Simulation summary

When Nb₃N₂ (No. 167) is calculated with a learned potential, the energy above this phase of the lowest-lying other polymorph found by crystal structure prediction (both optimised with a machine-learned force field) is 20 meV atom⁻¹.